Within r2SCAN + SOC, indium tin selenide (InSnSe3) (space group P-1, triclinic) (remark: The undoped crystal's own electrons and holes change the coefficient by 10 μV/K or more up to 10²¹ per cm³ at 300 K, up to 10²¹ at 600 K and up to 10²¹ at 900 K, and the second set's often at heavier doping and lower temperature too. Those values, of which some even have their sign reversed, hang on the overlap, and on giving electrons and holes the same relaxation time. r2SCAN can close a real gap. HSE06 gives these bands no gap) is found to have an undoped electrical conductivity normalised by relaxation time τ (third principal axis, 300 K) of 35 ×10¹⁸ per Ω m s, an undoped electrical conductivity normalised by relaxation time τ (third principal axis, 600 K) of 34 ×10¹⁸ per Ω m s and an undoped electrical conductivity normalised by relaxation time τ (third principal axis, 900 K) of 34 ×10¹⁸ per Ω m s.